bare W(110), surface W atom (bonded to 10 W, and to Se of the adsorbate; level with the adsorbate-free surface's top heavy atom; one of 3 alike) beside reacted H2Se (split into Se (on W) and 2 × H (on W)), coverage 0.88 per nm² by PBEsol ΔSCF on r2SCAN+rVV10 geometries (remark: its lab check passed, but had no case like this; other products may be lower) -> W 4f7/2 core-level binding energy relative to EF (calibrated against one experimental peak) 31.24 eV, W 4f7/2 core-level shift with respect to the substrate line -0.15 eV